We ran r2SCAN on HSE06 geometries on a Cr dopant on a Si site in Si₂N₂O (Cmc2₁) (charge 0, spin 1, about C1 symmetry, nucleus: Cr with 1 O at 1.73 Å and 3 N at 1.82 to 1.84 Å, part of the defect and with the most spin) (remark: transition-metal guests' couplings missed their lab check; the orbital term is left out, and may be large; in a test radical the isotropic part was over 25% off the all-electron value) and found that its axial ⁵³Cr hyperfine coupling b (A∥ = a + 2b) is 6.22 MHz.